CdMnFr2BrCl5 in Cm, No. 8 / GGA-PBEsol / total magnetic moment per atom: 0.50 μB per atom
lanthanum cobalt bismuth arsenide La2Co4Bi3As in Amm2, No. 38 / BLYP / total magnetic moment per atom: 0.37 μB per atom
Mn2CaSi2N in I4/mmm, No. 139 / GGA-PBEsol (remark: not the ground state) / total magnetic moment per atom: 0.32 μB per atom
titanium nitride TiN in P-6m2, No. 187 / r2SCAN+SOC (remark: doubtful) / total magnetic moment per atom: 0.36 μB per atom
HgMn3S2Te2 in P3m1, No. 156 / optB88-vdW (remark: not the ground state) / total magnetic moment per atom: 1.85 μB per atom
Co2Ni3Ag in P4/mmm, +0.75% biaxial strain in the (001) plane / DFT-LDA / total magnetic moment per atom: 0.91 μB per atom
V-Cr-Ru compound V3CrRu4 in Im-3m, No. 229 / WC / total magnetic moment per atom: 0.39 μB per atom
CrSe in P63/mmc / OFR2 (remark: not the ground state) / total magnetic moment per atom: 1.96 μB per atom
NiCdSrK2S4 in Cm, No. 8 / GGA-PBEsol / total magnetic moment per atom: 0.22 μB per atom
Mn-Cu-Ga compound MnCuGa in P63/mmc, No. 194, (11-20) biaxial strain, ε = +0.8% / r²SCAN / total magnetic moment per atom: 1.21 μB per atom
MgTiAu2Si2 in P-6m2 / GGA-PBEsol / total magnetic moment per atom: 0.03 μB per atom
D019 Co3Mo / r2SCAN+rVV10 / total magnetic moment per atom: 0.46 μB per atom